Calculated properties

| Compound | Space group | Case | Functional | Result |
|---|---|---|---|---|
| SnPb4S3Se2 | No. 44 | -3% biaxial strain in the (100) plane | r2SCAN | E_strain 16.93 meV atom⁻¹; mean in-plane stress σ∥ (positive = tensile) -3.453 GPa |
| Ge3Si7 | Imm2 | +1% uniaxial strain along [010], other dimensions held | SevenNet-l3i5 (machine-learned potential) | E_strain 0.948 meV atom⁻¹; uniaxial stress σ (positive in tension) 1.417 GPa |
| MoW4 | No. 69 | +2.4% uniaxial strain along [010], other dimensions held | PET-OMAD-S (machine-learned potential) | E_strain 11.80 meV atom⁻¹; uniaxial stress σ (positive in tension) 9.826 GPa |
| CsFrAt2 | No. 123 | +1.6% biaxial strain in the (001) plane | r2SCAN | E_strain 2.000 meV atom⁻¹; mean in-plane stress σ∥ (positive = tensile) 0.364 GPa |